Cd4Se3S [P-43m]
functional: DFT-PBEsol
energy relative to the composition-weighted average of CdS and CdSe in their F-43m forms: 4.109 meV atom⁻¹
highest Gamma-point phonon wavenumber of the calculated cell: 256.4 cm-1